According to GGA-PBEsol, a neutral Si vacancy defect (Vac_Si) (site 13 of 13) in GeSi13 (Cm, no. 8) (28-atom cell, Ge-rich) has a defect formation energy of 3.29 eV.

According to GGA-PBEsol, a neutral Mg vacancy defect (Vac_Mg) (site 2 of 2) in SnPbMg2S4 (P2/m, no. 10) (32-atom cell, from the pure elements) has a defect formation energy of 2.90 eV.

At the HSE level, a neutral In vacancy defect (Vac_In) (4-fold site) in In4Rb (I4/mmm, no. 139) (25-atom cell, In-rich) (remark: doubtful: it includes the strain energy of another functional's geometry) shows a defect formation energy of 1.01 eV.

At the PET-OMAD-S (machine-learned potential) level, neutral B in an interstitial position (B_i) in VTa3Hf2C6 (C2/m, no. 12) (36-atom cell, from the pure elements) shows a defect formation energy of 2.37 eV.

According to r²SCAN, a neutral Ru vacancy defect (Vac_Ru) in RuMg2H6 (Fm-3m, no. 225) (72-atom cell, from the pure elements) (remark: doubtful: it includes the strain energy of another functional's geometry) has a defect formation energy of 7.81 eV.

At the r²SCAN+SOC level, a neutral Zn vacancy defect (Vac_Zn) (site 1 of 4) in Zn8PdZr3 (Cm, no. 8) (36-atom cell, from the pure elements) (remark: doubtful: it includes the strain energy of another functional's geometry) shows a defect formation energy of 0.97 eV.

At the GGA-PBEsol level, a neutral Hg vacancy defect (Vac_Hg) (next to 3 Se and 1 Te) in Hg2Cd4Se5Te (Cm, no. 8) (36-atom cell, from the pure elements) (remark: doubtful) shows a defect formation energy of 1.95 eV.

At the r²SCAN level, a neutral Cs vacancy defect (Vac_Cs) in CaCs2Se2 (C2/c, no. 15) (30-atom cell, from the pure elements) (remark: doubtful: it includes the strain energy of another functional's geometry) shows a defect formation energy of 3.29 eV.

At the r²SCAN+D3(BJ) level, neutral antisite Al on the As sublattice (Al_As) in Al4InAsSb4 (R3m, no. 160) (70-atom cell, from the pure elements) (remark: doubtful: it includes the strain energy of another functional's geometry) shows a defect formation energy of 2.77 eV.

At the GGA-PBEsol level, a neutral Li vacancy defect (Vac_Li) in AlFeLi2O4 (Pmn2_1, no. 31) (32-atom cell, from the pure elements) shows a defect formation energy of 4.29 eV.

According to TM, a neutral Sb interstitial (Sb_i) in In7As2Sb5 (P1, no. 1) (42-atom cell, from the pure elements) (remark: doubtful: it includes the strain energy of another functional's geometry) has a defect formation energy of 1.96 eV.

At the MS0 level, a neutral Pd vacancy (next to 2 Fe, 8 Pd and 2 Ti) in Ti3FePd12 (P-6m2) (48-atom cell, from the pure elements) (remark: doubtful: it includes the strain energy of another functional's geometry) shows a defect formation energy of 1.98 eV.

According to HSE, a neutral Al-on-Ga antisite (site 5 of 5) in Ga7AlN6P2 (Pm) (32-atom cell, from the pure elements) (remark: doubtful: it includes the strain energy of another functional's geometry) has a defect formation energy of -1.42 eV.

At the MACE-MPA-0 (machine-learned potential) level, a neutral La interstitial (La_i) in Pt4MnLa2Si3 (P-4m2, no. 115) (30-atom cell, from the pure elements) (remark: not the ground state) shows a defect formation energy of 3.45 eV.

At the r²SCAN level, neutral antisite Ni on the Fe sublattice (Ni_Fe) (site 2 of 2) in Ni2PtFe (I4/mmm, no. 139) (48-atom cell, from the pure elements) shows a defect formation energy of 0.66 eV.

According to AM05, a neutral Sc interstitial (Sc_i) in Sc3Y5 (P4mm, no. 99) (32-atom cell, Sc-rich) (remark: doubtful: it includes the strain energy of another functional's geometry) has a defect formation energy of 1.23 eV.

According to r²SCAN, a neutral Pd vacancy (site 2 of 4) in Ca2MnPd9 (P4/mmm) (24-atom cell, from the pure elements) has a defect formation energy of 0.92 eV.

According to GGA-PBEsol, a neutral C vacancy in Zr3CN2 (P-6m2) (36-atom cell, from the pure elements) has a defect formation energy of 0.82 eV.

According to WC, neutral antisite Se on the Te sublattice (Se_Te) (site 2 of 3) in Pb7SeTe6 (P-1, no. 2) (28-atom cell, from the pure elements) has a defect formation energy of -0.33 eV.

At the OFR2 level, neutral H in an interstitial position (H_i) in InCu4Pd (F-43m, no. 216) (24-atom cell, from the pure elements) (remark: doubtful: it includes the strain energy of another functional's geometry) shows a defect formation energy of 0.28 eV.

At the r²SCAN+rVV10 level, a neutral La vacancy defect (Vac_La) in NiIr3La2P4 (P-4m2, no. 115) (40-atom cell, from the pure elements) (remark: doubtful: it includes the strain energy of another functional's geometry) shows a defect formation energy of 5.37 eV.

According to HSE, neutral C in an interstitial position (C_i) in RhNb4 (R-3m, no. 166) (35-atom cell, Nb-rich) (remark: doubtful: it includes the strain energy of another functional's geometry) has a defect formation energy of -0.22 eV.

According to GGA-PBEsol, a neutral K interstitial in K2Na3AuO4 (C2/m) (30-atom cell, from the pure elements) has a defect formation energy of 1.66 eV.

At the PET-OMat-S (machine-learned potential) level, a neutral Sb vacancy defect (Vac_Sb) (next to 3 Pt and 1 Sb) in Pt3MnSb8 (R-3, no. 148) (24-atom cell, from the pure elements) (remark: not the ground state) shows a defect formation energy of 2.36 eV.

At the HSE level, neutral antisite N on the C sublattice (N_C) in W2VCN2 (P-6m2, no. 187) (24-atom cell, from the pure elements) (remark: doubtful: it includes the strain energy of another functional's geometry) shows a defect formation energy of 0.58 eV.

At the LDA level, a neutral O vacancy (site 3 of 4) in SnZrGe2O7 (C2) (33-atom cell, from the pure elements) (remark: doubtful: it includes the strain energy of another functional's geometry) shows a defect formation energy of 4.18 eV.

According to r²SCAN, neutral antisite Se on the Te sublattice (Se_Te) (site 1 of 2) in Hf5S5Se3Te2 (Cm, no. 8) (30-atom cell, from the pure elements) (remark: doubtful: it includes the strain energy of another functional's geometry) has a defect formation energy of -0.96 eV.

According to PET-OMat-S (machine-learned potential), neutral B in an interstitial position (B_i) in VTa2N3 (P-6m2, no. 187) (24-atom cell, from the pure elements) has a defect formation energy of 4.91 eV.

At the HSE level, a neutral P vacancy defect (Vac_P) (site 2 of 2) in Ga8P3As5 (P2, no. 3) (32-atom cell, from the pure elements) (remark: doubtful: it includes the strain energy of another functional's geometry) shows a defect formation energy of 3.91 eV.

At the TM level, a neutral W vacancy defect (Vac_W) (site 1 of 3) in W2Se3Te (P-6m2, no. 187) (36-atom cell, from the pure elements) (remark: doubtful: it includes the strain energy of another functional's geometry) shows a defect formation energy of 5.07 eV.

At the BEEF-vdW level, neutral antisite Ca on the Au sublattice (Ca_Au) in Au2CaGe2 (I4/mmm, no. 139) (25-atom cell, from the pure elements) (remark: doubtful: it includes the strain energy of another functional's geometry) shows a defect formation energy of 0.01 eV.

At the optB86b-vdW level, neutral antisite Pt on the Si sublattice (Pt_Si) (8-fold site) in AlPt4Mg2Si3 (P-4m2, no. 115) (40-atom cell, from the pure elements) (remark: doubtful: it includes the strain energy of another functional's geometry) shows a defect formation energy of -0.92 eV.